formula  symmetry  theory  total magnetic moment per atom [μB per atom]
monoclinic CaAlTaO5  C2/c  r²SCAN  0.00
hexagonal LaZn5  P6/mmm  r²SCAN  0.00
orthorhombic Cu3NbTe2S2  Cmm2  HSE06+D3  0.00
monoclinic Mn2Ge3O8  C2/m  r²SCAN  0.00
CoSO4·H2O  C2/c  r2SCAN+U  0.00
monoclinic BiAl(BO3)2  C2  r2SCAN+rVV10  0.00
triclinic La35YMo6O72  P1  r²SCAN  0.00
tetragonal BaCdBi2  I4/mmm  r²SCAN  0.00